First-principles data

With RPBE//r2SCAN+rVV10, we obtain for a neutral Pb atom on Si's site in clean 2-layer Ge/Si(001)-2×1 (2.36 nm² cell) (remark: r2SCAN+rVV10 missed its lab check) an E$_{seg}$(9→3), inter-row site, negative = favourable of -0.45 eV, a segregation energy from layer 9 to layer 4 (between dimer rows), negative if favorable of -0.22 eV, a fourth-layer segregation energy under a dimer row, referenced to the ninth layer, negative if favourable of -0.09 eV and a ΔE$_{seg}$ (L9 → L6), <0 favourable of -0.05 eV.